{"compound": "Pr2ScSi2", "space_group": "No. 127", "system": "(110) slab", "method": "r²SCAN", "vacuum work function [eV]": 2.87}
{"compound": "Re2FeSi", "space_group": "Imm2", "system": "(112) surface", "method": "r²SCAN", "remark": "on the second side of (112), N next to Fe and Re, H to Fe", "dissociative adsorption barrier of gas-phase NH3 (r2SCAN) [eV]": 0.11, "kinetic barrier to dissociation of surface-bound NH3 with the r2SCAN meta-GGA [eV]": 1.14, "NH3 dissociation TS energy (r2SCAN) [eV]": 0.11}